Computed values

- Mn2SSe (P-6m2), -1% uniaxial strain along [1-100]: DFT-PBEsol average band velocity magnitude at E$_{F}$ 3.019 10⁵ m/s, largest local magnetic moment (spin contribution) 3.590 Bohr magnetons, strain energy 0.457 meV per atom, stress along the uniaxial loading direction (positive for tension) -0.738 GPa
- ordered W$_{0.25}$Mo$_{0.75}$S$_{2}$ (Imm2), shear strain of +1.8% between the [100] and [001] directions: PET-OMat-S+D3(BJ) (machine-learned potential) strain energy 1.431 meV per atom, τ$_{shear}$ 1.458 GPa
- ordered SrTi$_{0.5}$Hf$_{0.5}$O$_{3}$ (Amm2), -1% equibiaxial strain in (001): DFT-PBE lattice parameter a 7.921 Å, cell length b 5.708 Å, lattice constant c 5.864 Å, mass density 6.234 g/cm3, mean nearest-neighbour (NN) spacing 2.080 Å, min. Sr–1NN distance 2.664 Å
- α-Sn (Fd$\bar{3}$m), -1% equibiaxial strain in (111): DFT-r2SCAN calculated E$_{gap}$ 0.00 eV [experiment: unstrained Sn (α (gray tin), Fd-3m): band gap = 0.0 eV (zero-gap)]